First-principles data

formula	symmetry	functional	result
C₂₂H₂₄N₂O₈	P-1	r2SCAN+rVV10	C 2p orbital occupancy per atom 2.6; mean energy of the filled carbon 2p states measured from the valence band edge -4.91 eV; H 1s orbital occupancy per atom 0.6; mean energy of the filled hydrogen 1s states measured from the valence band edge -5.46 eV; O 2p orbital occupancy per atom 4.7; mean energy of the filled oxygen 2p states measured from the valence band edge -4.03 eV
BaCuCrS₃	Cmcm	DFT (r2SCAN)	S 3p orbital occupancy per atom 5.0; mean energy of the filled sulfur 3p states measured from the valence band edge -3.47 eV
La₂YMg₂	Cmmm	DFT (r2SCAN)	La 5d orbital occupancy per atom 2.6; band center ε_5d − EF of occupied La states -1.02 eV; La 4f orbital occupancy per atom 0.1; band center ε_4f − EF of occupied La states -0.68 eV; Y 4d orbital occupancy per atom 2.5; band center ε_4d − EF of occupied Y states -1.08 eV
Cs₂SrThSe₄	P2/m	r2SCAN+rVV10	Cs 5p orbital occupancy per atom 6.0; mean energy of the filled cesium 5p states measured from the valence band edge -8.04 eV; Th 6d orbital occupancy per atom 2.3; Th 5f orbital occupancy per atom 0.6; mean energy of the filled thorium 5f states measured from the valence band edge -0.81 eV; Se 4p orbital occupancy per atom 5.0
Y₄SiSbSe₂	P2/m	r2SCAN+rVV10	Sb 5p orbital occupancy per atom 3.9; band center ε_5p − EF of occupied Sb states -2.83 eV; Se 4p orbital occupancy per atom 4.7; band center ε_4p − EF of occupied Se states -4.65 eV
Y₂CuZn₂	Immm	DFT (r2SCAN)	Y 4d orbital occupancy per atom 2.4; band center ε_4d − EF of occupied Y states -1.68 eV; Cu 3d orbital occupancy per atom 9.7; band center ε_3d − EF of occupied Cu states -3.14 eV; Zn 3d orbital occupancy per atom 9.9; band center ε_3d − EF of occupied Zn states -7.39 eV
Co₃PdPt₄	Cmmm	DFT (r2SCAN)	Co 3d orbital occupancy per atom 7.6; band center ε_3d − EF of occupied Co states -2.69 eV; Pd 4d orbital occupancy per atom 9.3; band center ε_4d − EF of occupied Pd states -3.21 eV; Pt 5d orbital occupancy per atom 9.0; band center ε_5d − EF of occupied Pt states -3.54 eV
Mn₈N	P4₂/mnm	DFT (r2SCAN)	Mn 3d orbital occupancy per atom 5.5; band center ε_3d − EF of occupied Mn states -3.47 eV; N 2p orbital occupancy per atom 4.4; band center ε_2p − EF of occupied N states -5.59 eV